DFT results

[r2SCAN meta-GGA] Zr₅Si₃ contact on Si(110), with segregated Hf: interfacial energy per unit area (γ_int) = 0.43 J/m^2
[r2SCAN meta-GGA] Al contact on In₂AsP(001): interfacial energy per unit area (γ_int) = 0.49 J/m^2
[r2SCAN meta-GGA] Y₃Au₂ contact on GaSb(100): interfacial energy per unit area (γ_int) = -0.96 J/m^2
[r2SCAN meta-GGA] PdCu contact on α-Ga₂O₃(112̄0): interfacial energy per unit area (γ_int) = 1.96 J/m^2
[r2SCAN meta-GGA] IrSn₂ contact on 4H-SiC(0001̄): interfacial energy per unit area (γ_int) = 1.62 J/m^2
[r2SCAN meta-GGA] Pd contact on CdS(101̄0): interfacial energy per unit area (γ_int) = 0.63 J/m^2
[r2SCAN meta-GGA] NbCr₂ contact on CdS(0001̄): interfacial energy per unit area (γ_int) = 0.20 J/m^2
[r2SCAN meta-GGA] YCu5 on SiGe(110): interfacial energy per unit area (γ_int) = 0.23 J/m^2
[r2SCAN meta-GGA] YIr contact on GaN(101̄0): interfacial energy per unit area (γ_int) = 0.14 J/m^2
[r2SCAN meta-GGA] ScRh₃ contact on 3C-SiC(100): interfacial energy per unit area (γ_int) = 1.25 J/m^2
[r2SCAN meta-GGA] TiCr2 on diamond(001): interfacial energy per unit area (γ_int) = 3.11 J/m^2
[r2SCAN meta-GGA] ScGe on InGaAs2(110): interfacial energy per unit area (γ_int) = 0.12 J/m^2
[r2SCAN meta-GGA] IrSi on ZnSe(001): interfacial energy per unit area (γ_int) = 1.81 J/m^2
[r2SCAN meta-GGA] TaC on 3C-SiC(110): interfacial energy per unit area (γ_int) = 2.06 J/m^2
[r2SCAN meta-GGA] Er₃Si₅ contact on Si(111), with segregated Ir: interfacial energy per unit area (γ_int) = -0.20 J/m^2
[r2SCAN meta-GGA] WB₂ contact on 4H-SiC(0001̄): interfacial energy per unit area (γ_int) = 1.20 J/m^2